Computed values

The reaction Sn(OiPr)2* + 2 F* → Sn vacancy + SnF2(OiPr)2(g) at a top Sn atom (originally bonded to 5 O and 1 F) on fluorinated (110) face of rutile-phase SnO2 carrying 9.3 fluorine atoms per square nanometer (surface area of 1.29 nm² per cell) was studied in RPBE//r2SCAN+rVV10 (remark: not checked against measurements; a state may be metastable; sensitive to the slab's thickness), where its desorption energy of the etching product equals 0.57 eV.
The reaction Mn(CNCH3)2* + 2 Cl* → Mn vacancy + MnCl2(CNCH3)2(g) at a top Mn atom (originally bonded to 5 Cl) on MnCl2(10-14) (1.58 nm² cell) was studied in rev-vdW-DF2//r2SCAN+rVV10 (remark: not checked against measurements; a state may be metastable), where its desorption energy of the etching product equals 1.99 eV.